PBEsol+DMFT predicts that the point defect Zr_{Ti} in γ-CuTi-type TiAg (1/16 substitution) has a maximum dynamically screened moment of a d shell in the paramagnetic state of 0.097 Bohr magnetons and a maximum equal-time d-shell moment of 1.672 Bohr magnetons. PBEsol+DMFT predicts that a (101)-oriented surface of CoPd4Al5 (space group P4/mmm) (5.8 Å thick layer) has a maximum dynamically screened moment of a d shell in the paramagnetic state of 0.263 Bohr magnetons, a maximum equal-time d-shell moment of 1.359 Bohr magnetons and a mass enhancement factor of 1.145. PBEsol+DMFT gives In substituting for Co in CsCl-type CoSi (space group Pm-3m) (6.25% In) a maximum dynamically screened moment of a d shell in the paramagnetic state of 0.240 Bohr magnetons and a maximum equal-time d-shell moment of 1.330 Bohr magnetons. PBEsol+DMFT predicts that the (010) surface of ScCoP (space group Pnma) (7.4 Å film) has a maximum dynamically screened moment of a d shell in the paramagnetic state of 0.168 Bohr magnetons and a maximum equal-time d-shell moment of 1.402 Bohr magnetons. PBEsol+DMFT predicts that BaMg2MnSe4 (space group Cmcm) has a maximum dynamically screened moment of a d shell in the paramagnetic state of 4.721 Bohr magnetons and a maximum equal-time d-shell moment of 4.750 Bohr magnetons. PBEsol+DMFT gives the point defect Be_{Ni} in dinickel boride (space group I4/mcm) (1/16 substitution) a maximum dynamically screened moment of a d shell in the paramagnetic state of 0.078 Bohr magnetons and a maximum equal-time d-shell moment of 1.038 Bohr magnetons. PBEsol+DMFT gives LaNi2PN (space group Cmcm) a maximum dynamically screened moment of a d shell in the paramagnetic state of 0.109 Bohr magnetons, a maximum equal-time d-shell moment of 1.061 Bohr magnetons and a mass enhancement factor of 1.371. PBEsol+DMFT gives Li substituting for Al (next to 6 Al and 8 Ru) in Ru2Al3 (space group I4/mmm) (1 in 15) a maximum dynamically screened moment of a d shell in the paramagnetic state of 0.068 Bohr magnetons and a maximum equal-time d-shell moment of 1.371 Bohr magnetons. PBEsol+DMFT gives a neutral N interstitial in W3CrCN3 (space group P3m1) (32-atom cell) a maximum dynamically screened moment of a d shell in the paramagnetic state of 0.359 Bohr magnetons and a maximum equal-time d-shell moment of 1.966 Bohr magnetons. PBEsol+DMFT gives a free-standing 2D crystal of VSn2Se6 (space group R-3) (2L) (remark: not the ground state) a maximum dynamically screened moment of a d shell in the paramagnetic state of 0.408 Bohr magnetons, a maximum equal-time d-shell moment of 1.874 Bohr magnetons and a mass enhancement factor of 1.279. PBEsol+DMFT predicts that HfPtNiIn (space group F-43m) has a maximum dynamically screened moment of a d shell in the paramagnetic state of 0.116 Bohr magnetons, a maximum equal-time d-shell moment of 0.990 Bohr magnetons and a mass enhancement factor of 1.232. PBEsol+DMFT predicts that a (100)-cut slab of FePt8 (roughly 8 Å in thickness, corresponding to a {110} face of the cubic parent) has a maximum dynamically screened moment of a d shell in the paramagnetic state of 2.936 Bohr magnetons and a maximum equal-time d-shell moment of 3.074 Bohr magnetons. PBEsol+DMFT predicts that CrPd6In (space group Pmmm) has a maximum dynamically screened moment of a d shell in the paramagnetic state of 4.099 Bohr magnetons and a maximum equal-time d-shell moment of 4.228 Bohr magnetons. PBEsol+DMFT predicts that the point defect La_{Mo} in 2H-molybdenum disulfide (1/8 substitution) has a maximum dynamically screened moment of a d shell in the paramagnetic state of 0.436 Bohr magnetons and a maximum equal-time d-shell moment of 1.787 Bohr magnetons. PBEsol+DMFT predicts that a (010)-oriented surface of Ti3S (space group Cmcm) (9.2 Å thick layer) has a maximum dynamically screened moment of a d shell in the paramagnetic state of 0.383 Bohr magnetons, a maximum equal-time d-shell moment of 1.694 Bohr magnetons and a mass enhancement factor of 1.274. PBEsol+DMFT gives a (111)-oriented surface of beta-cobalt (6.0 Å thick layer) a maximum dynamically screened moment of a d shell in the paramagnetic state of 0.913 Bohr magnetons, a maximum equal-time d-shell moment of 1.668 Bohr magnetons and a mass enhancement factor of 2.453.